First-principles data

Within r2SCAN, HfCuSn intermetallic (F4̄3m, no. 216) (at the lattice parameters of HfIrSn) is found to have an average distance from each atom to its closest neighbor of 2.742 Å and an average nearest-neighbor distance at the 8-coordinate Cu site of 2.742 Å.

Y₄O (yttrium oxide) (Pm3̄m, no. 221) (at the lattice parameters of La₄O) was studied in PBEsol, where its average distance from each atom to its closest neighbor equals 2.761 Å and its average distance from the Y site to its first coordination shell equals 3.254 Å.

Mo₃SnS₇Te (P3m1, no. 156) (under uniaxial strain of +1% in the [11̄00] direction, other dimensions fixed) was studied in r2SCAN+D3(BJ), where its average distance from each atom to its closest neighbor equals 2.479 Å, its shortest Te–neighbor distance in the first coordination shell equals 2.704 Å and its maximum distance from Te to its first-shell neighbors equals 2.710 Å.

Within r2SCAN, Sr₃Ca₃Pt₃Ag₂Au (C2, no. 5) (biaxially strained by +2.4% in the (100) plane, cell otherwise fixed) is found to have an average distance from each atom to its closest neighbor of 2.984 Å, a shortest Ag–neighbor distance in the first coordination shell of 2.811 Å and a maximum distance from Ag to its first-shell neighbors of 3.461 Å.